DFT results

CdP2 (space group Pna21) by r2SCAN+rVV10 => shear modulus 30 GPa, tensile modulus 77 GPa
cobalt dihydroxide (space group C2/m) by r2SCAN+U+rVV10 => shear modulus 38 GPa, tensile modulus 97 GPa
dicalcium iron hexahydride (space group Fm-3m) by r²SCAN => shear modulus 49 GPa, tensile modulus 118 GPa
LiMgH3 (space group R3c) by r²SCAN => shear modulus 35 GPa, tensile modulus 83 GPa
nickel antimonide (Ni3Sb) (space group Pmmn) by GGA-PBEsol => shear modulus 60 GPa, tensile modulus 163 GPa
Rh-In-Sn compound Rh3In2Sn2 (space group R-3m) by r²SCAN => shear modulus 52 GPa, tensile modulus 138 GPa
Ti2PdCu2 (space group P4/nmm) by r²SCAN => shear modulus 68 GPa, tensile modulus 177 GPa
tristrontium aluminate (space group I4/mmm) by r2SCAN+rVV10 => shear modulus 78 GPa, tensile modulus 196 GPa
V-Co compound VCo (space group Pm-3m) by r²SCAN => shear modulus 105 GPa, tensile modulus 271 GPa
MgBeSi2N4 (space group I-4) by r²SCAN => shear modulus 134 GPa, tensile modulus 331 GPa
tin vanadium oxide (SnV3O9) (space group Cc) by r2SCAN+U => shear modulus 26 GPa, tensile modulus 63 GPa
hafnium zinc carbide (Hf2ZnC) (space group P6_3/mmc) by r²SCAN => shear modulus 79 GPa, tensile modulus 198 GPa
Ba4N2HBr (space group R-3m) by r²SCAN => shear modulus 20 GPa, tensile modulus 50 GPa
tin vanadium oxide (SnVO4) (space group Cmmm) by r2SCAN+U => shear modulus 117 GPa, tensile modulus 301 GPa
monoclinic yttrium oxide hydroxide by r2SCAN+rVV10 => shear modulus 61 GPa, tensile modulus 157 GPa
silver magnesium gallium telluride (AgMg2GaTe4) (space group I-42m) by r2SCAN+rVV10 => shear modulus 14 GPa, tensile modulus 39 GPa